First-principles data

Mg4Cd4Te3SSe4 in P1 by PET-OMat-S (machine-learned potential) -> lowest zone-centre optic mode frequency (negative when imaginary) 25.05 cm^-1
Fe$_{2}$Co$_{2}$Al$_{7}$ in C2/m, No. 12 by EAM (force field) -> lowest zone-centre optic mode frequency (negative when imaginary) 21.55 cm^-1
Ga8Te5Se3 in Pm, Pm order with 36% unlike pairs by PET-OMat-S+D3(BJ) (machine-learned potential) -> lowest zone-centre optic mode frequency (negative when imaginary) 17.98 cm^-1
ordered Al$_{0.5}$Ga$_{0.5}$ in Cmcm, No. 63 by GGA-PBEsol -> lowest zone-centre optic mode frequency (negative when imaginary) -56.60 cm^-1
ordered Zn$_{0.5}$Hg$_{0.5}$S$_{0.75}$Te$_{0.25}$ in Pmmm, No. 47 by SevenNet-l3i5 (machine-learned potential) -> lowest zone-centre optic mode frequency (negative when imaginary) -137.7 cm^-1
MgCoGa in P4/nmm, No. 129 by r²SCAN -> lowest zone-centre optic mode frequency (negative when imaginary) 136.2 cm^-1
ScNi$_{4}$Zn in F$\bar{4}$3m, No. 216 by MACE-MPA-0 (machine-learned potential) -> lowest zone-centre optic mode frequency (negative when imaginary) 99.19 cm^-1
C$_{10}$H$_{24}$Cu$_{2}$N$_{4}$O$_{8}$ in P$\bar{1}$, No. 2, under 1 GPa pressure by rVV10 (remark: not the ground state; doubtful: the run may have ended in a false, metastable or unconverged electronic or spin state) -> lowest zone-centre optic mode frequency (negative when imaginary) -1874 cm^-1
MgBeZn$_{2}$Se$_{4}$ in I$\bar{4}$2m, No. 121 by GGA-PBEsol -> lowest zone-centre optic mode frequency (negative when imaginary) 78.03 cm^-1, mean clamped-ion dielectric constant 6.355, long-wavelength index of refraction (isotropic average) 2.521, birefringence n$_{∥}$ − n$_{⊥}$ relative to the optic axis -0.014
SrCu$_{2}$O$_{2}$ in I4$_{1}$/amd, No. 141 by GGA-PBEsol -> lowest zone-centre optic mode frequency (negative when imaginary) 51.96 cm^-1, mean clamped-ion dielectric constant 6.201, long-wavelength index of refraction (isotropic average) 2.490
Mn$_{2}$Fe$_{3}$GaS$_{8}$ in R$\bar{3}$m, No. 166 by MACE-MPA-0 (machine-learned potential) -> lowest zone-centre optic mode frequency (negative when imaginary) 82.61 cm^-1
Cs$_{2}$GeClBr$_{3}$ in Immm, No. 71 by GGA-PBEsol -> lowest zone-centre optic mode frequency (negative when imaginary) -91.05 cm^-1